Calculated properties

scalar-relativistic r2SCAN predicts that the Be + Rh system (two neutral atoms in free space) (spin-polarized (unrestricted), lowest state found) has a ⟨S²⟩(R = 0.4 Å) of 0.75, a ⟨S²⟩(R = 0.45 Å) of 0.75, a ⟨S²⟩(R = 0.5 Å) of 0.75, a ⟨S²⟩(R = 0.6 Å) of 0.75, a ⟨S²⟩(R = 0.7 Å) of 0.75 and a ⟨S²⟩(R = 0.8 Å) of 0.75.

scalar-relativistic r2SCAN gives the He + S system (two neutral atoms in free space) (spin-polarized (unrestricted), lowest state found) a ⟨S²⟩(R = 1.2 Å) of 0.00, a ⟨S²⟩(R = 1.3 Å) of 0.00, a ⟨S²⟩(R = 1.4 Å) of 0.00, a ⟨S²⟩(R = 1.5 Å) of 0.00, a ⟨S²⟩(R = 1.6 Å) of 0.00 and a ⟨S²⟩(R = 1.8 Å) of 2.01.

scalar-relativistic r2SCAN predicts that the Ti + In system (two neutral atoms in free space) (spin-polarized (unrestricted), lowest state found) has a ⟨S²⟩(R = 2 Å) of 8.75, a ⟨S²⟩(R = 2.2 Å) of 8.75 and a ⟨S²⟩(R = 2.4 Å) of 8.76.

scalar-relativistic r2SCAN predicts that the Nb + La system (two neutral atoms in free space) (spin-polarized (unrestricted), lowest state found) has a ⟨S²⟩(R = 0.8 Å) of 0.00, a ⟨S²⟩(R = 0.9 Å) of 0.00, a ⟨S²⟩(R = 1 Å) of 0.00, a ⟨S²⟩(R = 1.1 Å) of 0.00, a ⟨S²⟩(R = 1.2 Å) of 2.01 and a ⟨S²⟩(R = 1.3 Å) of 2.01.

scalar-relativistic r2SCAN predicts that the Cd + Tl system (two neutral atoms in free space) (spin-polarized (unrestricted), lowest state found) has a ⟨S²⟩(R = 1.5 Å) of 3.76, a ⟨S²⟩(R = 1.6 Å) of 0.75, a ⟨S²⟩(R = 1.8 Å) of 0.76, a ⟨S²⟩(R = 2 Å) of 0.76, a ⟨S²⟩(R = 2.2 Å) of 0.76 and a ⟨S²⟩(R = 2.4 Å) of 0.76.

scalar-relativistic r2SCAN gives an isolated Mg⁰–Mg⁰ atom pair (spin-polarized (unrestricted), lowest state found) a ⟨S²⟩(R = 2.4 Å) of 0.00, a ⟨S²⟩(R = 2.6 Å) of 0.00, a ⟨S²⟩(R = 2.8 Å) of 0.00, a ⟨S²⟩(R = 3 Å) of 0.00 and a ⟨S²⟩(R = 3.25 Å) of 0.00.

scalar-relativistic r2SCAN predicts that the Fe + Cd system (two neutral atoms in free space) (spin-polarized (unrestricted), lowest state found) has a ⟨S²⟩(R = 0.3 Å) of 0.00, a ⟨S²⟩(R = 0.35 Å) of 0.00, a ⟨S²⟩(R = 0.4 Å) of 0.00, a ⟨S²⟩(R = 0.45 Å) of 0.05, a ⟨S²⟩(R = 0.5 Å) of 0.72 and a ⟨S²⟩(R = 0.6 Å) of 0.00.

scalar-relativistic r2SCAN predicts that the He + Sb system (two neutral atoms in free space) (spin-polarized (unrestricted), lowest state found) has a ⟨S²⟩(R = 1.4 Å) of 0.76, a ⟨S²⟩(R = 1.5 Å) of 0.76, a ⟨S²⟩(R = 1.6 Å) of 0.76, a ⟨S²⟩(R = 1.8 Å) of 0.76, a ⟨S²⟩(R = 2 Å) of 3.75 and a ⟨S²⟩(R = 2.2 Å) of 3.75.

scalar-relativistic r2SCAN predicts that the Sc + Ag system (two neutral atoms in free space) (spin-polarized (unrestricted), lowest state found) has a ⟨S²⟩(R = 2 Å) of 2.01, a ⟨S²⟩(R = 2.2 Å) of 2.01 and a ⟨S²⟩(R = 2.4 Å) of 2.01.

scalar-relativistic r2SCAN gives an isolated pair of neutral Ni and Re atoms (lowest electronic state found, spin-unrestricted) a ⟨S²⟩(R = 0.8 Å) of 3.80, a ⟨S²⟩(R = 0.9 Å) of 3.83, a ⟨S²⟩(R = 1 Å) of 3.88, a ⟨S²⟩(R = 1.1 Å) of 3.90, a ⟨S²⟩(R = 1.2 Å) of 3.88 and a ⟨S²⟩(R = 1.3 Å) of 3.84.

scalar-relativistic r2SCAN gives an isolated pair of neutral Ti and Nb atoms (lowest electronic state found, spin-unrestricted) a ⟨S²⟩(R = 1.2 Å) of 0.75, a ⟨S²⟩(R = 1.3 Å) of 0.75, a ⟨S²⟩(R = 1.4 Å) of 0.75, a ⟨S²⟩(R = 1.5 Å) of 0.75, a ⟨S²⟩(R = 1.6 Å) of 1.76 and a ⟨S²⟩(R = 1.8 Å) of 3.77.

scalar-relativistic r2SCAN predicts that an isolated pair of neutral Cl and Re atoms (lowest electronic state found, spin-unrestricted) has a ⟨S²⟩(R = 0.7 Å) of 2.01, a ⟨S²⟩(R = 0.8 Å) of 2.01, a ⟨S²⟩(R = 0.9 Å) of 2.02, a ⟨S²⟩(R = 1 Å) of 2.01, a ⟨S²⟩(R = 1.1 Å) of 0.00 and a ⟨S²⟩(R = 1.2 Å) of 0.00.

scalar-relativistic r2SCAN gives the Li + Pb system (two neutral atoms in free space) (spin-polarized (unrestricted), lowest state found) a ⟨S²⟩(R = 1.5 Å) of 3.76, a ⟨S²⟩(R = 1.6 Å) of 3.76, a ⟨S²⟩(R = 1.8 Å) of 3.76, a ⟨S²⟩(R = 2 Å) of 3.76 and a ⟨S²⟩(R = 2.2 Å) of 3.76.

scalar-relativistic r2SCAN predicts that the S + Fe system (two neutral atoms in free space) (spin-polarized (unrestricted), lowest state found) has a ⟨S²⟩(R = 1.8 Å) of 6.04.

scalar-relativistic r2SCAN predicts that the Ca + As system (two neutral atoms in free space) (spin-polarized (unrestricted), lowest state found) has a ⟨S²⟩(R = 0.5 Å) of 3.76, a ⟨S²⟩(R = 0.6 Å) of 3.76, a ⟨S²⟩(R = 0.7 Å) of 3.76, a ⟨S²⟩(R = 0.8 Å) of 3.76, a ⟨S²⟩(R = 0.9 Å) of 0.75 and a ⟨S²⟩(R = 1 Å) of 0.75.

scalar-relativistic r2SCAN gives the Ge + Lu system (two neutral atoms in free space) (spin-polarized (unrestricted), lowest state found) a ⟨S²⟩(R = 0.8 Å) of 0.75, a ⟨S²⟩(R = 0.9 Å) of 0.75, a ⟨S²⟩(R = 1 Å) of 0.75, a ⟨S²⟩(R = 1.1 Å) of 0.76, a ⟨S²⟩(R = 1.2 Å) of 0.76 and a ⟨S²⟩(R = 1.3 Å) of 0.76.

scalar-relativistic r2SCAN predicts that an isolated pair of neutral Pt and Pb atoms (lowest electronic state found, spin-unrestricted) has a ⟨S²⟩(R = 0.45 Å) of 2.01, a ⟨S²⟩(R = 0.5 Å) of 1.00, a ⟨S²⟩(R = 0.6 Å) of 2.01, a ⟨S²⟩(R = 0.7 Å) of 2.01, a ⟨S²⟩(R = 0.8 Å) of 2.01 and a ⟨S²⟩(R = 0.9 Å) of 2.01.

scalar-relativistic r2SCAN predicts that the He + Zr system (two neutral atoms in free space) (spin-polarized (unrestricted), lowest state found) has a ⟨S²⟩(R = 0.3 Å) of 6.01, a ⟨S²⟩(R = 0.35 Å) of 6.01, a ⟨S²⟩(R = 0.4 Å) of 6.01, a ⟨S²⟩(R = 0.45 Å) of 6.01, a ⟨S²⟩(R = 0.5 Å) of 6.01 and a ⟨S²⟩(R = 0.6 Å) of 6.00.

scalar-relativistic r2SCAN predicts that the La + Pt system (two neutral atoms in free space) (spin-polarized (unrestricted), lowest state found) has a ⟨S²⟩(R = 0.4 Å) of 3.76, a ⟨S²⟩(R = 0.45 Å) of 3.76, a ⟨S²⟩(R = 0.5 Å) of 0.76, a ⟨S²⟩(R = 0.6 Å) of 3.76, a ⟨S²⟩(R = 0.7 Å) of 1.75 and a ⟨S²⟩(R = 0.8 Å) of 8.76.

scalar-relativistic r2SCAN predicts that the N + Sn system (two neutral atoms in free space) (spin-polarized (unrestricted), lowest state found) has a ⟨S²⟩(R = 1.6 Å) of 0.77 and a ⟨S²⟩(R = 1.8 Å) of 0.82.

scalar-relativistic r2SCAN predicts that an isolated pair of neutral He and Lu atoms (lowest electronic state found, spin-unrestricted) has a ⟨S²⟩(R = 1.4 Å) of 0.87, a ⟨S²⟩(R = 1.5 Å) of 0.88, a ⟨S²⟩(R = 1.6 Å) of 0.89, a ⟨S²⟩(R = 1.8 Å) of 0.90, a ⟨S²⟩(R = 2 Å) of 0.91 and a ⟨S²⟩(R = 2.2 Å) of 0.91.

scalar-relativistic r2SCAN gives the As + Cs system (two neutral atoms in free space) (spin-polarized (unrestricted), lowest state found) a ⟨S²⟩(R = 0.3 Å) of 2.01, a ⟨S²⟩(R = 0.35 Å) of 0.00, a ⟨S²⟩(R = 0.4 Å) of 2.00, a ⟨S²⟩(R = 0.45 Å) of 1.00, a ⟨S²⟩(R = 0.5 Å) of 2.01 and a ⟨S²⟩(R = 0.6 Å) of 6.01.

scalar-relativistic r2SCAN gives the Cl + Fe system (two neutral atoms in free space) (spin-polarized (unrestricted), lowest state found) a ⟨S²⟩(R = 0.5 Å) of 0.75, a ⟨S²⟩(R = 0.6 Å) of 0.76, a ⟨S²⟩(R = 0.7 Å) of 0.76, a ⟨S²⟩(R = 0.8 Å) of 0.75, a ⟨S²⟩(R = 0.9 Å) of 0.76 and a ⟨S²⟩(R = 1 Å) of 3.76.

scalar-relativistic r2SCAN predicts that the K + Pd system (two neutral atoms in free space) (spin-polarized (unrestricted), lowest state found) has a ⟨S²⟩(R = 0.25 Å) of 0.77, a ⟨S²⟩(R = 0.3 Å) of 0.76, a ⟨S²⟩(R = 0.35 Å) of 3.76, a ⟨S²⟩(R = 0.4 Å) of 0.75, a ⟨S²⟩(R = 0.45 Å) of 0.75 and a ⟨S²⟩(R = 0.5 Å) of 0.76.

scalar-relativistic r2SCAN gives an isolated pair of neutral Ar and Ti atoms (lowest electronic state found, spin-unrestricted) a ⟨S²⟩(R = 0.5 Å) of 2.02, a ⟨S²⟩(R = 0.6 Å) of 2.01, a ⟨S²⟩(R = 0.7 Å) of 2.00, a ⟨S²⟩(R = 0.8 Å) of 6.00, a ⟨S²⟩(R = 0.9 Å) of 6.01 and a ⟨S²⟩(R = 1 Å) of 6.01.

scalar-relativistic r2SCAN gives an isolated pair of neutral Cr and Sn atoms (lowest electronic state found, spin-unrestricted) a ⟨S²⟩(R = 0.7 Å) of 0.00, a ⟨S²⟩(R = 0.8 Å) of 0.00, a ⟨S²⟩(R = 0.9 Å) of 0.08, a ⟨S²⟩(R = 1 Å) of 1.11, a ⟨S²⟩(R = 1.1 Å) of 0.85 and a ⟨S²⟩(R = 1.2 Å) of 2.68.

scalar-relativistic r2SCAN gives the Co + Mo system (two neutral atoms in free space) (spin-polarized (unrestricted), lowest state found) a ⟨S²⟩(R = 2 Å) of 5.13.

scalar-relativistic r2SCAN gives the Sc + As system (two neutral atoms in free space) (spin-polarized (unrestricted), lowest state found) a ⟨S²⟩(R = 2 Å) of 0.00 and a ⟨S²⟩(R = 2.2 Å) of 0.00.

scalar-relativistic r2SCAN predicts that an isolated Sb⁰–Sb⁰ atom pair (spin-polarized (unrestricted), lowest state found) has a ⟨S²⟩(R = 2.4 Å) of 0.00.

scalar-relativistic r2SCAN gives the Li + Cu system (two neutral atoms in free space) (spin-polarized (unrestricted), lowest state found) a ⟨S²⟩(R = 0.07 Å) of 2.00, a ⟨S²⟩(R = 0.1 Å) of 2.00, a ⟨S²⟩(R = 0.125 Å) of 2.00, a ⟨S²⟩(R = 0.15 Å) of 2.00, a ⟨S²⟩(R = 0.2 Å) of 2.00 and a ⟨S²⟩(R = 0.25 Å) of 2.00.

scalar-relativistic r2SCAN predicts that an isolated pair of neutral Na and Ir atoms (lowest electronic state found, spin-unrestricted) has a ⟨S²⟩(R = 2 Å) of 2.02 and a ⟨S²⟩(R = 2.2 Å) of 2.02.

scalar-relativistic r2SCAN gives the Mg + Ga system (two neutral atoms in free space) (spin-polarized (unrestricted), lowest state found) a ⟨S²⟩(R = 1.8 Å) of 3.76, a ⟨S²⟩(R = 2 Å) of 0.79, a ⟨S²⟩(R = 2.2 Å) of 0.78, a ⟨S²⟩(R = 2.4 Å) of 0.77 and a ⟨S²⟩(R = 2.6 Å) of 0.77.